DFT results

2H-WSe2 (P63/mmc) containing 2.0×10²¹ cm⁻³ substitutional Te_Se defects (6.25% of Se sites), neutral dopants periodically arranged in the layered bulk, cell fixed to the undoped r2SCAN+rVV10 one, spin-orbit interaction omitted; TASK on r2SCAN+rVV10 geometries (remark: not checked against measurements); height of the conduction valley at 0.25 of the K-to-H distance above the conduction band minimum in the pristine host 0.096 eV; Δ energy of the conduction valley 0.25 of the way from K to H above the CBM, doped vs. undoped 0.110 eV; valence-band maximum minus the K valence-valley energy, undoped host 0.222 eV; change upon doping in how far the K valence valley lies below the VBM -0.023 eV
Sb-substituted 2H-WSe2 (P63/mmc, 1% of Se replaced, N_Sb = 3.2×10²⁰ cm⁻³), neutral dopants periodically arranged in the layered bulk, cell fixed to the undoped r2SCAN+rVV10 one, spin-orbit interaction omitted; TASK on r2SCAN+rVV10 geometries (remark: not checked against measurements); height of the conduction valley at 0.25 of the K-to-H distance above the conduction band minimum in the pristine host 0.186 eV; Δ energy of the conduction valley 0.25 of the way from K to H above the CBM, doped vs. undoped 0.006 eV; valence-band maximum minus the K valence-valley energy, undoped host 0.222 eV; change upon doping in how far the K valence valley lies below the VBM -0.056 eV
S-substituted 2H-MoSe2 (P63/mmc, 2.08% of Se replaced, N_S = 6.7×10²⁰ cm⁻³), neutral dopants periodically arranged in the layered bulk, cell fixed to the undoped r2SCAN+rVV10 one, spin-orbit interaction omitted; r2SCAN on r2SCAN+rVV10 geometries (remark: not checked against measurements); height of the conduction valley at 0.25 of the K-to-H distance above the conduction band minimum in the pristine host 0.179 eV; Δ energy of the conduction valley 0.25 of the way from K to H above the CBM, doped vs. undoped -0.016 eV; valence-band maximum minus the K valence-valley energy, undoped host 0.323 eV; change upon doping in how far the K valence valley lies below the VBM 0.013 eV
Cl-substituted 2H-MoSe2 (P63/mmc, 1.56% of Se replaced, N_Cl = 5.0×10²⁰ cm⁻³), bulk, supercell with neutral dopants, fixed undoped r2SCAN+rVV10 lattice, Wyckoff site symmetry 3m, spin-orbit coupling omitted; TASK on r2SCAN+rVV10 geometries (remark: not checked against measurements; another form is close in energy, and other methods may prefer it; its carriers are neither clearly free nor bound); height of the conduction valley at 0.25 of the K-to-H distance above the conduction band minimum in the pristine host 0.033 eV; valence-band maximum minus the K valence-valley energy, undoped host 0.330 eV; change upon doping in how far the K valence valley lies below the VBM -0.007 eV